Calculated properties

We ran GGA-PBEsol on ScInAl₄N₆ (No. 8) (+1.5% biaxial strain in the (010) plane) and found that its calculated band gap is 2.78 eV.
When a free-standing 2D crystal of Ga₂Te₂ClI (+1.5% biaxial strain in its plane) is calculated with HSE03, the calculated band gap is 2.36 eV.
When ordered Sn₀.₂₅Si₀.₇₅O₂ (No. 5) is calculated with r2SCAN+rVV10, the calculated band gap is 4.11 eV.
When ordered ZnTe₀.₂₅Se₀.₇₅ (No. 215) (at 2 GPa) is calculated with HSE06@PBE, the calculated band gap is 1.96 eV.